DFT results

## SiSeI<sub>2</sub> in C2/m
rev-vdW-DF2 results
density of states within about 0.2 eV of the Fermi energy: 0.428 states/eV per atom

## Rb<sub>4</sub>Ni<sub>7</sub>In<sub>2</sub> in R-3m
DFT (PBE) results
lattice constant a: 6.259 Å
c-axis lattice parameter: 28.36 Å

## OsGe in P2<sub>1</sub>3, (111) biaxial strain, ε = -0.8%
PET-OMAD-S+D3(BJ) (machine-learned potential) results
lowest Γ-point phonon frequency excluding acoustic modes (imaginary reported as negative): 79.33 cm^-1

## In<sub>2</sub>GaAlSb<sub>4</sub> in Fmm2
PET-OMat-S (machine-learned potential) results
bulk modulus B: 40 GPa